Calculated properties

We ran PBEsol on r²SCAN geometries on dissolved W in RhSi [Pnma] (rich limits set by the pure elements or spontaneous vacancies, ignoring other compounds) (remark: the same calculation in r2SCAN missed its lab check; this route is in doubt) and found that its equilibrium activation energy for diffusion by the Rh vacancy mechanism, relative to its most stable site (Rh-rich limit) is 5.73 eV and its Si-rich equilibrium activation enthalpy of diffusion via V_Rh, with its most stable site as the zero of energy is 3.63 eV.